Simulation summary

[LDA] Mg5Ag4Zn (P4/mmm), neutral vacant Zn site (VZn), 40-atom supercell: N(E) within ~0.4 eV of E_F = 0.279 states/eV per atom